Calculated properties

TaWMo (100) surface (I4mm), 9.5 Å thick film by LDA => density of states within about 0.2 eV of the Fermi level 0.957 states/eV per atom
L10 AuAg (P4/mmm), (110) surface, 6.2 Å film by PBE => density of states within about 0.2 eV of the Fermi level 0.375 states/eV per atom
ordered Hf₀.₂₅Ti₀.₇₅ (100) surface (Imm2), 9.0 Å thick film by r2SCAN => density of states within about 0.2 eV of the Fermi level 0.818 states/eV per atom
Ni₂Cu₅ (C2/m) by r2SCAN => density of states within about 0.2 eV of the Fermi level 0.490 states/eV per atom
NbSiC₂ (P3m1) by PBEsol => density of states within about 0.2 eV of the Fermi level 0.596 states/eV per atom, mean Fermi velocity 2.994 10⁵ m/s
Zr₃CN₂ (P-3m1) by LDA => density of states within about 0.2 eV of the Fermi level 0.303 states/eV per atom
rock-salt ZrC by PBEsol => density of states within about 0.2 eV of the Fermi level 0.153 states/eV per atom, mean Fermi velocity 5.633 10⁵ m/s
ordered TaAs₀.₅P₀.₅ (100) surface (Imm2), 10.1 Å thick film by r2SCAN => density of states within about 0.2 eV of the Fermi level 0.357 states/eV per atom
WSiC₂ (11-20) surface (R3m), 9.3 Å thick film by PBE => density of states within about 0.2 eV of the Fermi level 0.401 states/eV per atom
CaF2-type PtAl₂ (111) surface, 6.8 Å thick film by PBE => density of states within about 0.2 eV of the Fermi level 0.446 states/eV per atom
Mo (110) surface, 19.9 Å thick film by PBEsol => density of states within about 0.2 eV of the Fermi level 0.704 states/eV per atom
VCo₂Sn (Fm-3m) by PBEsol => density of states within about 0.2 eV of the Fermi level 1.193 states/eV per atom, mean Fermi velocity 1.483 10⁵ m/s, largest spin moment on one atom 1.017 μB
Li₃Ga₂ (0001) surface (R-3m), 4.6 Å thick film by LDA => density of states within about 0.2 eV of the Fermi level 0.531 states/eV per atom
WMoN2 (Pmm2), (100) surface, 4.3 Å film by PBEsol => density of states within about 0.2 eV of the Fermi level 0.704 states/eV per atom
La₂Rh₂Cd (100) surface (P4/mbm), 3.8 Å thick film by PBEsol => density of states within about 0.2 eV of the Fermi level 0.743 states/eV per atom
rock-salt NbC (Fm-3m), (001) surface, 4.5 Å film by PBEsol => density of states within about 0.2 eV of the Fermi level 0.360 states/eV per atom
TiSiGe (C2/m), (100) surface, 6.9 Å film by r2SCAN => density of states within about 0.2 eV of the Fermi level 0.463 states/eV per atom
ordered PdGe₀.₅Si₀.₅ (010) surface (Pmc2₁), 12.6 Å thick film by PBE (remark: doubtful) => density of states within about 0.2 eV of the Fermi level 0.392 states/eV per atom
Cu2Sb (P4/nmm), (100) surface, 7.9 Å film by PBEsol => density of states within about 0.2 eV of the Fermi level 0.366 states/eV per atom
hcp Pb (0001) surface (P6₃/mmc), 8.8 Å thick film by PBEsol => density of states within about 0.2 eV of the Fermi level 0.954 states/eV per atom
ordered RuP₀.₅As₀.₅ (010) surface (Pmc2₁), 19.4 Å thick film by PBEsol => density of states within about 0.2 eV of the Fermi level 0.543 states/eV per atom
Ag, (11-20) film, about 7 Å thick, with Au for the outermost Ag by PBE (remark: doubtful: the k-mesh, or the interpolation on it, may be too coarse) => density of states within about 0.2 eV of the Fermi level 0.253 states/eV per atom
TaMoN (100) surface (P4/nmm), 6.2 Å thick film by r2SCAN => density of states within about 0.2 eV of the Fermi level 0.643 states/eV per atom
TiMoSi₂ (100) surface (Pmn2₁), 3.9 Å thick film by r2SCAN => density of states within about 0.2 eV of the Fermi level 0.728 states/eV per atom